DFT results

Q: What does PBE0-D3(BJ) give for the gas-phase reaction Bi(nPr)3 → Bi(nPr)2 + nPr (remark: not checked against measurements)?
A: The bond dissociation enthalpy at 298 K is 196.5 kJ mol⁻¹ and the entropy of reaction at 298 K and 1 bar is 204 J/(mol K).

Task: estimate the CCSD(T)//PBE0-D3(BJ) result for the gas-phase reaction Ru(allyl)2(cod) → Ru(allyl)(cod) + allyl (cod: 1,5-cyclooctadiene) (remark: not checked against measurements; the program warned about an electronic state).
Answer: bond dissociation enthalpy at 298 K 276.0 kJ mol⁻¹

Task: estimate the r2SCAN-D4//PBE0-D3(BJ) result for the gas-phase reaction In(OH)3 → In(OH)2 + OH (remark: not checked against measurements).
Answer: bond dissociation enthalpy at 298 K 326.3 kJ mol⁻¹

Task: estimate the ωB97M-V//PBE0-D3(BJ) result for the gas-phase reaction MgCl(hmds) → MgCl + hmds (hmds: bis(trimethylsilyl)amido) (remark: not checked against measurements).
Answer: bond dissociation enthalpy at 298 K 400.7 kJ mol⁻¹, Gibbs free energy of reaction at 298 K and 1 bar 351 kJ mol⁻¹, Gibbs free energy of reaction at 500 K and 1 bar 316 kJ mol⁻¹ and Gibbs free energy of reaction at 700 K and 1 bar 281 kJ mol⁻¹

Task: estimate the ωB97M-V//PBE0-D3(BJ) result for the gas-phase reaction Co(CO)2(NO)(NMe3) → Co(CO)2(NO) + NMe3 (remark: this method missed its lab check; spin-contaminated).
Answer: bond dissociation enthalpy at 298 K 105.3 kJ mol⁻¹, Gibbs free energy of reaction at 298 K and 1 bar 53 kJ mol⁻¹, Gibbs free energy of reaction at 500 K and 1 bar 15 kJ mol⁻¹ and Gibbs free energy of reaction at 700 K and 1 bar -22 kJ mol⁻¹

Q: What does PBE0-D3(BJ) give for the gas-phase reaction Co(acac)(cod) → Co(cod) + acac (acac: acetylacetonato, cod: 1,5-cyclooctadiene) (remark: not checked against measurements; a ground state's spin is unsure)?
A: The bond dissociation enthalpy at 298 K is 412.3 kJ mol⁻¹ and the entropy of reaction at 298 K and 1 bar is 187 J/(mol K).

Task: estimate the PBE0-D3(BJ) result for the gas-phase reaction SeMe(OEt) → SeMe + OEt (remark: not checked against measurements).
Answer: bond dissociation enthalpy at 298 K 207.2 kJ mol⁻¹ and entropy of reaction at 298 K and 1 bar 168 J/(mol K)

Q: What does ωB97M(2)//PBE0-D3(BJ) give for the gas-phase reaction Rh(thd)(cod) → Rh(thd) + cod (cod: 1,5-cyclooctadiene, thd: 2,2,6,6-tetramethyl-3,5-heptanedionato) (remark: not checked against measurements; the functionals disagree widely; a ground state's spin is unsure)?
A: The bond dissociation enthalpy at 298 K is 403.9 kJ mol⁻¹.